Simulation summary

| Crystal | Symmetry | Functional | Result |
|---|---|---|---|
| Hf2PtSe4S2 | P3m1, no. 156 | r2SCAN+D4 | D_calc 7.29 g/cc; energy relative to competing phases 7 meV/atom |
| AlThBaP3 | Cmcm, no. 63 | r2SCAN+rVV10 | D_calc 5.06 g/cc; energy relative to competing phases 38 meV/atom; cohesive energy per atom 5.11 eV/atom |